DFT results

r2SCAN+D4 run on Ge4Se9 in Pca21 finished: energy of formation = -0.28 eV/atom
r2SCAN meta-GGA run on monoclinic Sc6Se5 in C2/m finished: resistivity at 300 K of a square wire 8 nm wide in r2SCAN, with any correction for spin-orbit coupling = 138.9 μΩ cm, Drude lifetime of the electrons at 300 K in r2SCAN, with any correction for spin-orbit coupling = 8.4 fs, phonon-limited resistivity at 77 K by Ziman's formula in r2SCAN, with any correction for spin-orbit coupling = 19.09 μΩ cm, plasma energy in r2SCAN, with any correction for spin-orbit coupling = 2.26 eV, rise of the phonon-limited resistivity with temperature at 300 K in r2SCAN, with any correction for spin-orbit coupling = 0.359 % per K, ratio of the highest to the lowest resistivity by direction in r2SCAN, with any correction for spin-orbit coupling = 1.15
Boltzmann equation in r2SCAN+rVV10, with Se's mass set to 127.6 run on orthorhombic Mg4SSe3 in Pmm2, temperature: 300, mass of: Se, mass: 127.6 finished: share of the lattice thermal conductivity that is tunnelling between modes at 300 K by the Boltzmann equation in r2SCAN, with one element's mass changed = 0.69 %, share of the heat-carrying phonons' scattering that is by four-phonon collisions at 300 K by the Boltzmann equation in r2SCAN, with one element's mass changed = 10.9 %, free path beyond which half of the heat is carried at 300 K by the Boltzmann equation in r2SCAN, with one element's mass changed = 90.5 nm, lattice thermal conductivity along a at 300 K by the Boltzmann equation in r2SCAN, with one element's mass changed = 14.44 W/(m K), lattice thermal conductivity along b at 300 K by the Boltzmann equation in r2SCAN, with one element's mass changed = 10.69 W/(m K), lattice thermal conductivity along c at 300 K by the Boltzmann equation in r2SCAN, with one element's mass changed = 10.16 W/(m K)
r2SCAN meta-GGA run on tetragonal Al6MoNb in P4/mmm finished: energy of formation = -0.40 eV/atom